First-principles data

Compound & Space group & Theory & Result \\
\hline
Sc₃PdAl₃Sn₂ & P6̄2m & DFT-r2SCAN & ε_2 at 0.5 eV excluding the intraband (Drude) term 23; ε_2 at 0.75 eV excluding the intraband (Drude) term 18; ε_2 at 1 eV excluding the intraband (Drude) term 24; ε_2 at 1.25 eV excluding the intraband (Drude) term 22; ε_2 at 1.5 eV excluding the intraband (Drude) term 24; ε_2 at 2 eV excluding the intraband (Drude) term 22 \\
ScTiGe & I4/mmm & DFT-r2SCAN & ε_2 at 0.5 eV excluding the intraband (Drude) term 32; ε_2 at 0.75 eV excluding the intraband (Drude) term 25; ε_2 at 1 eV excluding the intraband (Drude) term 20; ε_2 at 1.25 eV excluding the intraband (Drude) term 17; ε_2 at 1.5 eV excluding the intraband (Drude) term 16; ε_2 at 2 eV excluding the intraband (Drude) term 18 \\
Ra3PaO6 & R-3 & DFT-r2SCAN & V_zz at the Ra nucleus -11.9 ×10²¹ V/m²; EFG asymmetry (Ra) 0.96 \\
Sc₈RhPt₂ & C2/m & DFT-r2SCAN & D(E_F) 0.82 per eV per atom \\